Calculated properties

Q: What does PET-OMat-S (machine-learned potential) give for AlBP₂ in P3̄m1, no. 164 (remark: doubtful: it includes the strain energy of another functional's geometry)?
A: The formation energy from the elements is 0.12 eV per atom.